Computed values

monoclinic hafnium dioxide, La–H defect pair (La_Hf–H_i), net magnetization 1 μB (q = +1), 0 μB (q = 0), metastable geometry for q = 0 / DD-r²SCAN (remark: such barriers missed their lab check, and real ones can be far lower) / classical capture barrier from the configuration-coordinate curves (electron capture at charge +1): 1.84 eV